Simulation summary

[PET-OMAD-S (machine-learned potential)] Sr6CN2S (P4/mmm, #123): formation energy = -0.39 eV/atom
[LDA] Al3Sc2YN6 (C2/m, #12) (remark: doubtful: it includes the strain energy of another functional's geometry): formation energy = -1.74 eV/atom
[PBEsol] Zn2Pb4SeTe5 (Pm, #6) (remark: doubtful: it includes the strain energy of another functional's geometry): formation energy = -0.27 eV/atom
[PBEsol] PbTaCSn (P3m1, #156): formation energy = 0.74 eV/atom
[PBE+U] InFeTlO3 (Pnma, #62): formation energy = -1.36 eV/atom
[MACE-MPA-0 (machine-learned potential)] FeNiSi4 (R-3m): formation energy = -0.35 eV/atom
[r²SCAN+rVV10] MoWSnSe6 (P3m1, #156) (remark: doubtful: it includes the strain energy of another functional's geometry): formation energy = -0.32 eV/atom
[r2SCAN] YAlO3 (P3m1, #156) (remark: doubtful: it includes the strain energy of another functional's geometry): formation energy = -3.26 eV/atom [experiment: YAlO3 (perovskite, Pnma): formation enthalpy -1813.4 kJ/mol, or -3.7589 eV/atom (298 K)]
[PBE] PtVS4 (P2/m, #10) (remark: doubtful: it includes the strain energy of another functional's geometry): formation energy = -0.49 eV/atom
[r2SCAN] CaLa2Te4 (I-42d): formation energy = -1.87 eV/atom
[PBE+D3(BJ)] HfSSe (P-6m2, #187): formation energy = -1.31 eV/atom
[LDA] MoWS2Te2 (P-6m2, #187): formation energy = -0.58 eV/atom
[MACE-MPA-0 (machine-learned potential)] Zn3Cd2S3Se2 (R3m, #160): formation energy = -0.70 eV/atom
[PBE] MgNb2Se6 (P42/mnm): formation energy = -0.65 eV/atom
[PBEsol] TiGaO3 (R-3, #148): formation energy = -2.42 eV/atom
[LDA] Hf2GeSiO8 (I-4) (remark: doubtful): formation energy = -3.23 eV/atom